DFT results

MoCrO6 [Amm2, #38], at a pressure of 6 GPa; PET-OMat-S (machine-learned potential); average volume per atom: 13.2 A^3/atom
Al2InP3 [P3m1, #156], ε_[1-100] = -1%, uniaxial; GGA-PBE; average volume per atom: 22.5 A^3/atom